crystal & space group & case & theory & average volume per atom [Å3/atom] \\
\hline
Si3C2Ge & Cmc21 & at 8 GPa & GFN1-xTB (tight binding) & 13.4 \\